crystal, symmetry, case, measured, functional, remark, result
free-standing monolayer phosphorene with an Bi adatom, -, -, -, HSE, such values missed their lab check, (0/+1) CTL above the VBM 0.73 eV; (0/+1) CTL below the CBM 0.87 eV; charge-state transition energy E(+1/0) on the absolute vacuum scale -4.73 eV
tungstic oxide, P2_1/c, "oxygen-site chlorine, 4e Wyckoff site, 2 W neighbours, mean distance 1.97 Å", -, DD-RSH-CAM, a less sure level; this method missed its lab check, (0/+1) CTL above the VBM 3.69 eV; (0/+1) CTL below the CBM 0.20 eV
4H-silicon carbide, -, "silicon-site scandium, Wyckoff 2a site, 4-fold coordinated by C, mean neighbour distance 1.88 Å", "SiC (6H, P63mc): defect level above the valence band = 0.55 eV (for Sc, acceptor, thermal ionisation energy, one of two values, Hall or admittance spectroscopy)", DD-RSH-CAM, less sure for a partly filled d or f shell; a lower state may be missing; this method missed its lab check, (0/+1) CTL above the VBM 0.16 eV; (0/+1) CTL below the CBM 3.17 eV; (-1/0) CTL above the VBM 0.61 eV; (-1/0) CTL below the CBM 2.73 eV
substitutional Al on the Se site in freestanding 2H-WSe2 monolayer, -, -, -, rev-vdW-DF2, such values missed their lab check, (-2/-1) CTL above the VBM 2.25 eV; (-2/-1) CTL below the CBM -0.65 eV; charge-state transition energy E(-1/-2) on the absolute vacuum scale -3.06 eV
substitutional Cr on the Mo site next to Se vacancy in freestanding 2H-MoSe2 monolayer, -, -, -, r2SCAN+rVV10, such values missed their lab check, (0/+1) CTL above the VBM -0.08 eV; (0/+1) CTL below the CBM 1.65 eV; charge-state transition energy E(+1/0) on the absolute vacuum scale -5.66 eV; (-1/0) CTL above the VBM 0.89 eV; (-1/0) CTL below the CBM 0.68 eV; charge-state transition energy E(0/-1) on the absolute vacuum scale -4.69 eV
YAG (yttrium aluminum garnet), Ia-3d, yttrium-site boron, -, HSE, the host's gap may be too narrow, (0/+1) CTL above the VBM 1.05 eV; (0/+1) CTL below the CBM 5.24 eV
β-silicon nitride, -, silicon-site boron, -, DD-RSH-CAM, the carriers may be the host's own; a charge may not be stable; this method missed its lab check, (0/+1) CTL above the VBM 0.46 eV; (0/+1) CTL below the CBM 6.42 eV
1T-hafnium disulphide, -, tantalum at an interstitial site, -, r2SCAN+rVV10 with HSE06 band edges, "a lower state may be missing; not converged with the cell's size; spin-orbit coupling matters here, and is left out; less sure for a partly filled d or f shell; an unsure finite-size correction; a charge may not be stable", (+4/+5) CTL above the VBM 0.40 eV; (+4/+5) CTL below the CBM 1.46 eV
substitutional Mo on the Pt site in freestanding 1T-PtSe2 monolayer, -, -, -, r2SCAN+rVV10, such values missed their lab check, (0/+1) CTL above the VBM 0.35 eV; (0/+1) CTL below the CBM 1.22 eV; charge-state transition energy E(+1/0) on the absolute vacuum scale -5.60 eV; (-1/0) CTL above the VBM 1.15 eV; (-1/0) CTL below the CBM 0.42 eV; charge-state transition energy E(0/-1) on the absolute vacuum scale -4.80 eV
monoclinic gallia, -, "gallium-site arsenic, lowest-energy configuration for each charge state", -, HSE, its two charges lie on unlike sites or axes; not checked against measurements, (0/+2) CTL above the VBM 3.13 eV; linear pressure coefficient of ε(+2/0) − E_VBM 24 meV/GPa; pressure coefficient of EC − ε(+2/0) 22 meV/GPa
2H-tungsten disulphide, -, tungsten-site manganese, -, r2SCAN+rVV10 with HSE06 band edges, less sure for a partly filled d or f shell; this method missed its lab check, (0/+1) CTL above the VBM 0.26 eV; (0/+1) CTL below the CBM 1.32 eV; (-1/0) CTL above the VBM 0.90 eV; (-1/0) CTL below the CBM 0.68 eV
bixbyite indium sesquioxide, Ia-3, copper at an interstitial site, -, HSE, a lower state may be missing; less sure for a partly filled d or f shell; a charge may not be stable; the carriers may be the host's own; the host's gap may be too narrow; this method missed its lab check, (+2/+3) CTL above the VBM 0.00 eV; (+2/+3) CTL below the CBM 2.60 eV
hexagonal boron nitride, -, boron-site beryllium, "BN (cubic (zincblende), F-43m): defect level above the valence band = 0.23 eV (single crystal, for Be, acceptor, activation energy from electrical properties); BN (cubic, F-43m): defect level above the valence band = 0.23 eV (for Be, acceptor, activation energy)", HSE, the host's gap may be too narrow; not checked against measurements, (-1/0) CTL above the VBM 0.82 eV; (-1/0) CTL below the CBM 4.70 eV
IGZO, P2/m, "vacancy–lithium defect pair (v_In–Li_Zn), cations ordered, In site, first shell of 6 O with mean distance 2.19 Å, m_tot = 2 μB at q = 0 and 1 μB at q = -1", -, HISS, the same atoms are lower as another defect; this method missed its lab check, (-1/0) CTL above the VBM 1.62 eV; (-1/0) CTL below the CBM 2.42 eV
zinc blende indium(III) phosphide, -, indium-site titanium, "InP (F-43m): defect level below the conduction band = 0.63 eV (for Ti, donor, Ti4+/Ti3+, DLTS)", G0W0 from r2SCAN + r2SCAN+rVV10 relaxation energies, less sure for a partly filled d or f shell; not converged with the cell's size; not checked against measurements, (0/+1) CTL above the VBM 1.05 eV
baddeleyite-type hafnium dioxide, -, "hafnium-site osmium, overall spin moment 2 μB when the defect charge is 0, 1 μB when it is -1", -, HSE, -, (-1/0) CTL above the VBM 3.55 eV; (-1/0) CTL below the CBM 2.17 eV
wurtzite AlN, P63mc, interstitial Pd, -, G0W0 from r2SCAN + r2SCAN relaxation energies, a lower state may be missing; less sure for a partly filled d or f shell; the host's gap may be too narrow; not converged with the cell's size; not checked against measurements, (0/+1) CTL above the VBM 2.08 eV
cubic SrTiO3, Pm-3m, Cu on Sr's site, -, r2SCAN with HSE06 band edges, less sure for a partly filled d or f shell; the host's gap is unsure; this method missed its lab check, (0/+1) CTL above the VBM 1.35 eV; (0/+1) CTL below the CBM 1.98 eV; (-1/0) CTL above the VBM 2.30 eV; (-1/0) CTL below the CBM 1.03 eV
monoclinic arsenic(III) selenide, P2_1/c, "selenium-site hydrogen, 4e Wyckoff site, 2 As neighbours, mean distance 2.41 Å", -, r2SCAN+rVV10 with HSE06 band edges, a charge may not be stable; this method missed its lab check, (0/+1) CTL above the VBM 0.85 eV; (0/+1) CTL below the CBM 1.15 eV; (-1/0) CTL above the VBM 1.06 eV; (-1/0) CTL below the CBM 0.93 eV
Li_i in a-SiCN:H ([H] = 39 at.%), -, mean of per-cell minimum-energy sites, -, r²SCAN, not checked against measurements; the glass is a bond-switching model; charge or spin leaves the guest in some cells, (0/+1) CTL above the VBM 2.74 eV
zinc blende aluminium phosphide, F-43m, magnesium at an interstitial site, -, r2SCAN with HSE06 band edges + a hydrogenic model with r2SCAN's band mass, a lower state may be missing, (+1/+2) CTL above the VBM 2.08 eV; (+1/+2) CTL below the CBM 0.20 eV; (0/+1) CTL above the VBM 2.23 eV; (0/+1) CTL below the CBM 0.05 eV
C interstitial within a freestanding 1T-SnS2 monolayer, -, -, -, rev-vdW-DF2, such values missed their lab check, (+1/+2) CTL above the VBM 0.37 eV; (+1/+2) CTL below the CBM 1.12 eV; charge-state transition energy E(+2/+1) on the absolute vacuum scale -6.58 eV
greenockite (cadmium(II) sulfide), -, tungsten at an interstitial site, -, r2SCAN+rVV10 with HSE06 band edges, "a lower state may be missing; spin-orbit coupling matters here, and is left out; less sure for a partly filled d or f shell; a charge may not be stable", (+1/+2) CTL above the VBM 1.51 eV; (+1/+2) CTL below the CBM 0.72 eV
cubic zinc telluride, -, zinc-site zirconium, -, G0W0 from r2SCAN + r2SCAN+rVV10 relaxation energies, "spin-orbit coupling matters here, and is left out; less sure for a partly filled d or f shell; not converged with the cell's size; not checked against measurements", (+1/+2) CTL above the VBM 0.98 eV